Crystal  Symmetry  System  Method  Result
NbAuS3  Cmcm  V(Au)^{0}, supercell of 30 atoms  DFT (r2SCAN)  mean outward shift of the defect site's first shell of neighbours 0.036 Å; largest shift of a host atom 0.045 Å
SnTa2HfSe8  P2/m  atomically thin sheet, 2-layer-thick film  r2SCAN+D3(BJ)  calculated band gap 0.00 eV